Computed values

Within DFT-LDA, Ti4CoNi3Si4 (space group Pm) (remark: doubtful: it includes the strain energy of another functional's geometry) is found to have an energy of mixing from TiCoSi and TiNiSi in the Pnma structure of 3.535 meV/atom.